First-principles data

a-InGaZnO₄ at a low density of 5.53 g/cm³, Ga atom (bonded to 5 O; 2.97 Å from the defect) at an O vacancy holding one H (charge -1; as H on metal; the missing O was bonded to 3 In and 1 Ga; nearest metals Ga at 1.9 Å, In at 2.6 Å, In at 2.7 Å, In at 3.1 Å and Ga at 3.2 Å)
functional: LAK on r2SCAN geometries
remark: such values missed their lab check; a learned potential made the glass; metals trap two of the electrons, and in HSE06 such forms are almost never as stable as charge +1; includes a lasting rearrangement of the glass
gallium-71 quadrupolar coupling C_Q: 24.2 MHz